B1-SrO/B1-BaO (001) superlattice, period of 2 + 2 cation planes, relaxed to zero stress
functional: PBEsol
remark: not checked against measurements
energy relative to 0.5 rock-salt SrO + 0.5 rock-salt BaO: 50.7 meV per formula unit